When SnO (romarchite, P4/nmm) is measured, the formation enthalpy is -285.8 kJ/mol. rev-vdW-DF2 predicts that tin monoxide (Pmn21) has a formation energy of -1.37 eV per atom. DFT (PBE) gives Pt3NiSi4 (Pmc21) (-0.75% biaxial strain in the (001) plane) a volume of 14.5 Å³ per atom. DFT (PBEsol) gives beta-molybdenum digermanide a density of states within about 0.2 eV of the Fermi level of 0.233 states/eV per atom and a mean Fermi velocity of 4.003 10⁵ m/s. GW (G₀W₀@PBEsol) predicts that rock-salt lithium hydride has a calculated band gap of 4.73 eV. DFT (PBE) gives Na4LiBr5 (I4/mmm) (+1% uniaxial strain along [001]) a mean transverse strain of -0.218 %. DFT (r2SCAN) gives CdZnCl2Br2 (Cm) a calculated band gap of 3.60 eV. DFT (PBE) predicts that AlBi2O6Ti (P4/mmm) has a density of 8.296 g/cm³, a mean distance to the nearest neighbour of 2.074 Å, a lattice constant a of 3.895 Å, a lattice constant c of 7.768 Å and a mean distance from the Ti site to its 6 nearest neighbours of 1.963 Å. DFT (r2SCAN) predicts that ZrSi2-type hafnium disilicide has a density of states within about 0.2 eV of the Fermi level of 0.218 states/eV per atom and an energy relative to the Fddd structure of -79.49 meV/atom. SevenNet-l3i5 (machine-learned potential) predicts that BaCaO6Sn2 (P4/mmm) has an elastic constant C44 of 68.04 GPa, a Poisson's ratio (Hill average) of 0.262, a longitudinal speed of sound in a polycrystal of 6.453 km/s, a transverse speed of sound in a polycrystal of 3.665 km/s and an elastic Debye temperature of 502.6 K. PBE+D3(BJ) gives F2GeN2Si (Cmmm) (at 4.5 GPa) (remark: doubtful) a shortest distance from N to its first shell of neighbours of 1.777 Å. PET-MAD-S 1.6 (machine-learned potential) predicts that a sheet of AuBr (+3% uniaxial strain in its plane, at right angles to a shortest lattice vector) has an energy relative to the unstrained cell of 0.978 meV/atom and a uniaxial stress, positive in tension of 0.170 N/m. Experiment gives Ba (Im-3m) a C11 of 12.6 GPa (single crystal), a C12 of 8 GPa (single crystal) and a C44 of 9.5 GPa (single crystal). optB88-vdW predicts that barium-I has a density of states within about 0.2 eV of the Fermi level of 1.078 states/eV per atom, a mean Fermi velocity of 3.597 10⁵ m/s, an elastic constant C11 of 8.72 GPa, an elastic constant C12 of 8.70 GPa and an elastic constant C44 of 10.18 GPa. DFT (PBEsol) predicts that a freestanding sheet of germanium monosulfide (+1.2% biaxial strain in its plane) has a hole mass (harmonic mean over directions) of 0.226 m_e, an energy relative to the unstrained cell of 2.001 meV/atom and a mean in-plane stress, positive in tension of 0.781 N/m. r²SCAN+D3(BJ) predicts that CaCl2H2Rb2 (P4/mmm) has a mean electron effective mass of 0.89 electron masses. DFT (r2SCAN) predicts that Ag3BiIn3Sb (Pm) has a mean distance from the Bi site to its 10 nearest neighbours of 3.394 Å. DFT (PBEsol) gives InN3ScY (P3m1) an elastic Debye temperature of 579.1 K. PET-OMat-S (machine-learned potential) predicts that CoWP (Pnma) (+1% uniaxial strain along [010]) has a volume of 12.3 Å³ per atom. DFT (r2SCAN) gives Cl3In2Mn2N3 (P-6m2) a density of states within about 0.2 eV of the Fermi level of 0.129 states/eV per atom, a spin polarisation near the Fermi level of 41.95 % and a largest spin moment on one atom of 3.800 μB. TPSS predicts that AlCo6Mo (P4/mmm) has a net magnetic moment of 0.54 μB per atom. As measured, MgSe (P63mc) has a = 4.145, c = 6.723 Å (hexagonal). As measured, MgSe (rock salt, Fm-3m) has a density of 4.21 g/cm³. DFT (r2SCAN) gives B4 magnesium selenide a density of 3.274 g/cm³, a mean distance to the nearest neighbour of 2.570 Å, a lattice constant a of 4.216 Å, a lattice constant c of 6.806 Å and a mean distance from the Mg site to its 4 nearest neighbours of 2.572 Å. DFT (PBE) gives Pt3Cd3SnSb (Pmm2) a volume of 21.8 Å³ per atom. DFT (PBEsol) predicts that Br3Cl3Cs2Sr2 (P-4m2) has a density of 3.406 g/cm³, a mean distance to the nearest neighbour of 3.094 Å, a lattice constant a of 5.770 Å, a lattice constant c of 11.52 Å and a mean distance from the Sr site to its 6 nearest neighbours of 2.884 Å. DFT (PBE) predicts that Cs2CuInBr6 (Fm-3m) has a density of 4.682 g/cm³, a mean distance to the nearest neighbour of 2.938 Å, a lattice constant a of 10.94 Å and a mean distance from the Cu site to its 6 nearest neighbours of 2.696 Å. LAK predicts that Al4HfO10Ti (Amm2) has a mean electron effective mass of 4.22 electron masses. TPSS predicts that wurtzite beryllium oxide (P63mc) (+1.12% shear strain between [0001] and [11-20]) has an energy relative to the unstrained cell of 0.383 meV/atom and a shear stress of 1.532 GPa. DFT (PBE) predicts that Ag2Al2Au3Cu2 (P3m1) has a calculated band gap of 0.00 eV. DFT (r2SCAN) predicts that Al6CuRu2 (C2/m) (+4.5% shear strain between [010] and [100]) has a density of states within about 0.2 eV of the Fermi level of 0.186 states/eV per atom, an energy relative to the unstrained cell of 12.10 meV/atom and a shear stress of 6.253 GPa. PET-OMAD-S (machine-learned potential) gives GaIn3P3Sb (R3m) (-1.5% biaxial strain in the (0001) plane, other dimensions held) a lowest optical phonon at the zone centre (negative if imaginary) of 45.82 cm⁻¹. DFT (PBE) gives GePt6Si2 (P-6) (at 9 GPa) a density of states within about 0.2 eV of the Fermi level of 0.213 states/eV per atom. PBE+U predicts that AgCoO4V (Pnma) has a net magnetic moment of 0.43 μB per atom. GFN1-xTB (tight binding) predicts that CGe7Si8 (F-43m) (+2% biaxial strain in the (001) plane) has a volume of 21.7 Å³ per atom. DFT (PBE) predicts that SrBaO2 (R-3m) (at 4 GPa) has a volume of 18.6 Å³ per atom.